crystal, functional, remark, thermochemical threshold energy at 0 K [eV]
gas-phase reaction e + RuH2F2 → RuH2F + F⁺ + 2e, r2SCAN-D4//ωB97X-D3(BJ), "not checked against measurements; a species has a lower, rearranged form", 22.63
the gas-phase dissociative electron attachment e⁻ + ZrCl2(NMe2) → ZrCl2⁻ + NMe2, B2GP-PLYP-D3(BJ)//ωB97X-D3(BJ), not checked against measurements, 2.76
gas-phase reaction e + MoSF3 → MoSF2 + F⁺ + 2e, PBE0-D3(BJ)//ωB97X-D3(BJ), not checked against measurements, 21.96
In(OH)2⁺ formation from gas-phase InH(OH)2 (e⁻ + InH(OH)2 → In(OH)2⁺ + H + 2e⁻), ωB97M-V//ωB97X-D3(BJ), not checked against measurements, 10.62
the gas-phase dissociative electron attachment e⁻ + MoHF3 → MoHF2⁻ + F, PBE0-D3(BJ)//ωB97X-D3(BJ), not checked against measurements, 3.77
gas-phase dissociative electron attachment e⁻ + Si(nPr)(OMe) → Si(OMe) + nPr⁻, ωB97M-V//ωB97X-D3(BJ), not checked against measurements, 3.10
gas-phase negative ion formation via e⁻ + MoOClBr → MoClBr + O⁻, CCSD(T)//ωB97X-D3(BJ), not checked against measurements; some of this molecule's thresholds have a large triples correction, 5.39
gas-phase dissociative ionization e⁻ + InMe(NHtBu) → In(NHtBu)⁺ + CH3 + 2 e⁻, ωB97M-V//ωB97X-D3(BJ), not checked against measurements, 7.97